Computed values

When the (11-21) surface of YRu3B2 [P6/mmm] is calculated with r2SCAN meta-GGA, the workfunction is 4.07 eV. We ran DFT (PBEsol) on the (111) surface of Y4Pd3Ga16 [P4/mmm] and found that its workfunction is 3.93 eV. When a (1 0 1) slab of CaRh2Si [Pnma] is calculated with r2SCAN meta-GGA, the workfunction is 2.77 eV. When a (0 1 0) slab of Al10Rh2Sr [Cmcm] is calculated with r2SCAN meta-GGA, the workfunction is 4.30 eV. When a (3 1 0) slab of KB6 (potassium hexaboride) [Pm-3m] is calculated with r2SCAN meta-GGA, the workfunction is 3.51 eV. When the (215) surface of Dy5AuTl4 [P4/mmm] is calculated with DFT (PBEsol), the workfunction is 3.43 eV. We ran r2SCAN meta-GGA on a (10-12) slab of Hf3N4Y2 [P-3m1] and found that its workfunction is 2.76 eV. When a (0 1 0) slab of FeMgMn [Amm2] is calculated with r2SCAN meta-GGA, the workfunction is 3.65 eV.